Calculated properties

bare Mo(110), MoO2Cl2 adsorbed on a full inhibitor layer of octylphosphonic acid (bound by OctPO3H2 → PC8H18O3* + ½ H2; 5.9 per nm²), 1.54 nm² cell by rev-vdW-DF2//r2SCAN+rVV10 (remark: not checked against measurements) -> energy change on adsorption of the intact molecule (negative if bound) -0.52 eV
amorphous HfO2 with 6.7 OH per nm², reaction [CH3S]* + HfCl4 → Cl* + [CH3S]HfCl3 at a full inhibitor layer of methanethiol (bound by MeSH + OH* → CH3S* + H2O; 3.3 per nm²), 1.19 nm² cell by ωB97M-V//r2SCAN+rVV10 (remark: not checked against measurements; from a constrained structure, not a true saddle; one patch of a glass that a learned potential made; the constraint may raise the top; the products lie above the transition state) -> transition-state energy relative to the separated reactants -0.63 eV
bare Ru(0001), bis(cyclopentadienyl)dimethylhafnium adsorbed on a full inhibitor layer of aniline (bound by aniline → C6H6N* + ½ H2; 1.9 per nm²), 1.57 nm² cell by transition-state theory on optB88-vdW//r2SCAN+rVV10 (remark: not checked against measurements; with estimated vibrations) -> Arrhenius Ea for molecular desorption at 250 °C 0.82 eV, decadic logarithm of the molecular desorption rate constant in s⁻¹ at 150 °C 8.0, decadic logarithm of the molecular desorption rate constant in s⁻¹ at 250 °C 9.9, decadic logarithm of the molecular desorption rate constant in s⁻¹ at 350 °C 11.1
amorphous Al2O3 with 7.2 OH per nm², H2 adsorbed on a full inhibitor layer of butanoic acid (bound by nPrCOOH + OH* → C4H7O2* + H2O; 4.5 per nm²), 1.11 nm² cell by r2SCAN+rVV10 (remark: one patch of a glass that a learned potential made; the reference surface relaxed to a lower form; the slab has a lower form) -> μ_cell(after adsorption) − μ_cell(before adsorption), positive for the positive end outward 0.01 e Å, zero-point energy (ZPE) contribution to the adsorption energy 0.08 eV, harmonic-limit adsorption entropy at 250 °C, 1 bar -88 J/(mol K)